{"formula": "Cd₃SnSe₂Te₂", "sg": "No. 42", "xc": "LDA", "incompressibility [GPa]": 54}
{"formula": "Li₃SbSe₃S", "sg": "No. 8", "xc": "PBEsol", "incompressibility [GPa]": 27}